Computed values

| Compound | Case | Method | Remark | C_Q (e²qQ/h) of ⁶⁷Zn [MHz] | EFG asymmetry parameter η |
|---|---|---|---|---|---|
| amorphous gallium-zinc oxide (1:5 Ga:Zn) | Zn atom (bonded to 4 O; 2.71 Å from the defect) (the lower in coupling of 2 such) at an O vacancy (charge +2; the missing O was bonded to 1 Ga and 2 Zn; nearest metals Ga at 2.4 Å, Zn at 2.7 Å, Zn at 2.7 Å, Zn at 2.7 Å and Zn at 2.8 Å) | r2SCAN | such values missed their lab check; a learned potential made the glass; the sign means little, as η is near 1 | 21.0 | 0.91 |